DFT results

GGA-PBE gives the (110) surface of CsTlClI (P4mm) (14.1 Å film) a calculated smallest direct gap of 3.050 eV.

GGA-PBEsol predicts that the (110) surface of Sn (Ia-3) (5.6 Å film, hydrogen-capped) has a calculated smallest direct gap of 1.005 eV. In the lab, bulk Sn (α, Fd-3m) shows a band gap of 0.0 eV (300 K).